Calculated properties

* hexagonal Ca₃IrAl₃Si₂ (space group P6̄2m): r2SCAN mean atomic volume 19.8 Å³ per atom